Simulation summary

formula  symmetry  observed  functional  remark  calculated band gap [eV]
Zr3SnO8  P-43m  -  DFT-HSE06  -  5.77
LiCrSiO4  Pnma  -  DFT-HSE06  -  4.55
V2W3O12 (vanadium tungsten oxide)  Pbcn  -  DFT-HSE06  -  2.53
HgZn34PtTe36  Cm  -  r2SCAN+rVV10  -  0.07
Y17Fe6SbO36  P1  -  r2SCANh  -  2.46
MgAlSi10BO24  P1  -  DFT-HSE06  -  6.37
ZnBe4Te5 (zinc beryllium telluride)  R3m  -  DFT-HSE06  -  2.53
Ba3LaBC25F5  P1  -  DFT-r2SCAN  -  0.00
HgTiO3 (mercury titanate)  R-3  -  DFT-r2SCAN  -  2.00
Ni16Si7PoO32  P-43m  -  B3LYP  -  4.12
Sb2O5 (antimonic oxide)  C2/c  Sb2O5 (phase not stated): band gap 3.0 eV (anodic passive film on the metal)  DD-r2SCANH with spin-orbit coupling  -  3.34
Ca10As2S7  Cmc21  -  DFT-r2SCAN  -  1.00
KAg3Ru2(SO4)6  P-1  -  DFT-HSE06  -  1.66
TlAlS2 (thallium aluminum sulfide)  I4/mcm  -  DFT-r2SCAN  -  1.05
Sm(HSeO3)(SeO3)·2H2O  P212121  -  DFT-HSE06  4f levels left out  6.00
MnClF  Pmmn  -  r2SCAN+rVV10  -  3.46
CaCdSe2  R-3m  -  DFT-HSE06  -  2.60
HfRe2N6 (hafnium rhenium nitride)  C2/m  -  DFT-HSE06  -  1.31
BaC2 (barium dicarbide)  R-3m  -  HSE06+D3  -  2.50
Zr2Ta2SnC3Sb  P3m1  -  r2SCAN+rVV10  -  0.00
NaCu15Ga16Te32 (sodium copper gallium telluride)  P-4  -  HSEsol  -  1.41
Li2Sn3O7  C2  -  G0W0 with spin-orbit coupling  -  4.20
V3O6(AsO4)  P-4m2  -  DFT-HSE06  -  3.03
Na3CuNb4O12 (sodium copper niobium oxide)  P-1  -  DFT-HSE06  -  2.92
Mg2VO3 (magnesium vanadium oxide)  Immm  -  DFT-r2SCAN  -  2.11
Zr2Ta4InC4Sb  P3m1  -  DFT-r2SCAN  -  0.00
LiBS2  I-42d  -  DFT-HSE06  -  3.38
BaGa4Se7 (BGSe)  Pmn21  BaGa4Se7 (Pc): band gap 2.64 eV  DFT-HSE06  -  2.70
ordered In2Se1.5S1.5  P3m1  -  DFT-HSE06  -  1.37
MgB12H12 (magnesium dodecahydrododecaborate)  R-3  -  DFT-HSE06  -  6.23
Y4Al4O11  P1  -  DFT-HSE06  -  2.77
intermetallic Ti3Au4Sn4  I-42m  -  DFT-HSE06  -  0.60